DFT results

Calculations on a substitutional N impurity at the O site paired with a substitutional N impurity at the O site (NO–NO) in MgO (magnesium monoxide) (charge -1, spin 1/2, about D2h symmetry, nucleus: Mg with 2 N at 2.09 to 2.10 Å and 4 O at 2.11 to 2.16 Å, 2.09 Å from the atom with the most spin, mean of 2 alike) with HSE06 (remark: the isotropic part lacks core polarization) yield an isotropic ²⁵Mg hyperfine coupling a of 10.4 MHz and an axial ²⁵Mg hyperfine coupling b (A∥ = a + 2b) of -0.82 MHz.